We ran DFT (r2SCAN) on a V_Cd^{×} center in Cd4AsSe2I in #121 (supercell size: 32 atoms) and found that its average nearest-neighbor outward relaxation at the defect site is -0.077 angstrom and its largest displacement of a host atom is 0.229 angstrom.